Simulation summary

formula & space group & theory & result \\
\hline
La$_2$Pd$_4$Al$_5$ & #69 & r²SCAN & bare intraband plasma frequency ħω_p 3.67 eV; minimum principal-axis bare plasma energy ħω_p,min 2.84 eV; lowest plasmon energy ħω_pl 13.90 eV; plasmonic figure of merit −ε′/ε″ at 633 nm 0.14; opaque-surface solar absorptance α$_{sol}$ 42 %; visible light transmittance of a 10 nm film 30 % \\
Cs$_2$MgTiS$_4$ & #70 & r²SCAN + SOC & valence-band spin-splitting energy 0.00 meV; coefficient α of the SOC-induced valence-band spin splitting 0.00 eV Å; magnitude of the conduction-band spin splitting 0.00 meV; spin-splitting coefficient α$_{CB}$ 0.00 eV Å \\